DFT results

- ZrPt2Ni (space group P4/mmm): r2SCAN lattice constant a 3.951 Å, lattice constant c 3.902 Å, density 14.72 g/cm³, mean distance to the nearest neighbour 2.777 Å
- Al6GaAs5Sb2 (space group R3m): PET-MAD-S 1.6 (machine-learned potential) formation energy -0.46 eV per atom